DFT results

Formula & Space group & Case & Method & Static dielectric constant & expt. \\
\hline
MgZnS2 & Pna21 & +1% biaxial strain in the (001) plane, other dimensions held & PBEsol & 8.0 & - \\
AcSCl & F-43m & +0.5% biaxial strain in the (111) plane & r2SCAN & 12.0 & - \\
KHI2 & R-3m & - & PBEsol & 7.7 & - \\
Na$_3$H$_2$At & I4/mmm & (001) biaxial strain, ε = -1% & r2SCAN & 10.0 & - \\
Cu$_3$TaSeS$_2$Te & Cm & - & r2SCAN & 7.0 & - \\
CuCNS & P63mc & - & PBEsol & 5.7 & - \\
cubic ZnS & - & ε_[001] = -2%, uniaxial & PBEsol & 8.9 & unstrained ZnS (β, F-43m): static permittivity 8.3 \\
Ba$_3$SiSe$_3$SO & Cm & - & r2SCAN & 12.9 & - \\